compound; space group; system; theory; remark; highest optical phonon frequency at Γ [cm⁻¹]
trigonal W2TiSiC4; P3m1; +2% biaxial strain in (0001), no Poisson relaxation; r²SCAN; without LO-TO splitting; 673
BaCaAg4Si4; Cmmm; -; HSE06; without LO-TO splitting; 420
tetragonal Tl2MgSiS4; I-42m; -; vdW-DF-C09; without LO-TO splitting; 495
rhombohedral InYTe2; R3m; using the InBiTe2 cell parameters; r²SCAN; without LO-TO splitting; 169
InGa4As5; I-4m2; -; PBEsol; without LO-TO splitting; 268
monoclinic CsGaSe2; C2/c; pressure: 0.5 GPa; r²SCAN; without LO-TO splitting; 290
tetragonal HfGa2Al3; P-4m2; -; PBEsol; without LO-TO splitting; 311
δ′-Ti2N; I41/amd; -; r²SCAN; without LO-TO splitting; 634
orthorhombic CdHg4S5; Imm2; -; PBEsol; without LO-TO splitting; 280
tetragonal SrYAl4; I-4m2; -; HSE06; without LO-TO splitting; 395
orthorhombic Ta5Ge; Cmmm; using the Ta5Sn cell parameters; r²SCAN; without LO-TO splitting; 181
monoclinic Zr3Ti6CN2; C2/m; +2.4% biaxial strain in (001), no Poisson relaxation; PET-MAD-S 1.6 (machine-learned potential); without LO-TO splitting; 600
Mg4LaY; F-43m; -; PBEsol; without LO-TO splitting; 323
Zr3PtSe8; P-3m1; at 1.5 GPa; rVV10; without LO-TO splitting; 253
half-Heusler LiAlSn; F-43m; -; AM05; without LO-TO splitting; 306
tetragonal Rb2HfCl4Br2; I4/m; -; LDA; without LO-TO splitting; 322